Calculated properties

We ran r2SCAN on CrF₂ (chromium(II) fluoride) in P2₁/c and found that its computed band gap E_g is 1.46 eV.

We ran HSE06, corrected for spin-orbit coupling on Ag₂MoI₄O₁₄ in C2/c and found that its computed band gap E_g is 3.54 eV.